Simulation summary

Q: What does rev-vdW-DF2 give for Al(Me-amd)I adsorbed on Al-terminated NiAl(100) (Me-amd: N,N'-dimethylacetamidinate) (remark: some starts fell apart, so it may be short-lived)?
A: The internal C-C bond length of the adsorbate is 1.52 Å and the Al–I bond length in the adsorbate is 2.54 Å.